First-principles data

formula & space group & functional & result \\
\hline
Ga8P7As & P3m1 & GGA-PBEsol & lowest optical phonon at the zone centre (negative if imaginary) 36.65 cm⁻¹; mean lattice thermal conductivity at 300 K 50.41 W/(m K); lattice thermal conductivity across the c axis at 300 K 57.81 W/(m K); lattice thermal conductivity along the c axis at 300 K 35.59 W/(m K); mean lattice thermal conductivity at 300 K with a single isotope of each element 53.03 W/(m K) \\
KLaS$_{2}$ & P6$_{3}$/mmc & LDA & lowest optical phonon at the zone centre (negative if imaginary) 40.76 cm⁻¹ \\